amorphous SiO2 with 4.1 OH per nm², trimethylindium adsorbed on a full inhibitor layer of (dimethylamino)trimethylsilane (bound by SiMe3(NMe2) + H* → SiC3H9* + C2H7N; 2.8 per nm²), less one molecule per cell,, 1.45 nm² cell by ωB97M-V//r2SCAN+rVV10 (remark: not checked against measurements; one patch of a glass that a learned potential made; the slab has a lower form) => molecular adsorption energy (negative if bound) -0.74 eV
a-Si<sub>3</sub>N<sub>4</sub> surface bearing 4.3 NH<sub>2</sub> groups and 4.3 NH groups per nm², HfCl4 adsorbed on a full inhibitor layer of benzoic acid (bound by PhCOOH + NH2* → C7H5O2* + NH3; 4.3 per nm²), 1.16 nm² supercell by HSE06-D3(BJ)//r2SCAN+rVV10 (remark: not checked against measurements; one patch of a glass that a learned potential made; the slab has a lower form) => molecular adsorption energy (negative if bound) -0.51 eV